Computed values

- GeIn2Te4 [R-3m, #166], nanosheet, 1 layer thick: r²SCAN+rVV10 (remark: doubtful) cleavage energy 0.29 J/m2
- Ba3Si4 [P42/mnm, #136], neutral missing Si atom (VSi) (3-fold site), 28 atoms per supercell: hybrid DFT (HSE06) calculated widest gap near the Fermi level 0.219 eV, calculated gap between filled and empty levels 0.219 eV
- (10-11)-oriented AlGaO3 surface [R-3, #148], film 12.2 angstroms in thickness: MACE-MPA-0 (machine-learned potential) surface energy 1.62 J/m2
- (10-10)-oriented ordered Sc0.5In0.5N surface [R-3m, #166], film 3.8 angstroms in thickness: DFT (LDA) (remark: doubtful: it includes the strain energy of another functional's geometry) surface energy 2.04 J/m2
- SnTiSr2O6 [Fm-3m, #225]: DFT (r2SCAN) (remark: doubtful) hole mass (harmonic mean over directions) 1.103 m_e
- (010)-oriented GaCuSeTe surface [Cc, #9], film 8.2 angstroms in thickness: PET-OMAD-S (machine-learned potential) surface energy 0.35 J/m2
- MnP-type NiSi [Pnma], (100) surface, 5.1 Å film: DFT (PBEsol) work function 4.96 eV; vs measured: NiSi (Pnma): work function 4.84 eV
- AlSc3YN5 [Cm, #8]: SevenNet-0 (machine-learned potential) volume 11.7 Å³/atom
- In4La3Ca [I4mm, #107]: DFT (PBEsol) density of states within about 0.4 eV of the Fermi level 0.816 states/eV per atom, energy of mixing from CaIn and LaIn in the I4/mmm structure -3.478 meV/atom
- MoSTe [P63mc], sheet, 4 layers: PBE+D3(BJ) cleavage energy 0.87 J/m2
- CrOCl [Pmmn, #59]: PBEsol+U calculated band gap 1.34 eV; vs measured: band gap 2.8 eV (bulk)
- (10-11)-oriented dhcp Al surface, film 7.8 angstroms in thickness: DFT (LDA) work function 4.23 eV; vs measured: Al (Fm-3m): work function 4.08 eV (approximate, electrode metal)
- TiSiN2O [Cc]: MACE-MPA-0+D3(BJ) (machine-learned potential) (remark: doubtful: it relaxed to a cell whose proportions differ from the given one's by over 8%) bulk modulus 106 GPa
- (010)-oriented TiHfC surface [Cmmm, #65], film 3.8 angstroms in thickness: DFT (PBEsol) density of states within about 0.2 eV of the Fermi level 1.101 states/eV per atom
- CoTiZrSi2 [I-4m2, #119]: DFT (PBE) volume 15.4 Å³/atom
- BAs [P63/mmc, #194], nanosheet, 2-layer: hybrid DFT (HSE06) calculated band gap 0.64 eV; vs measured: bulk BAs (cubic, F-43m): band gap 1.81 eV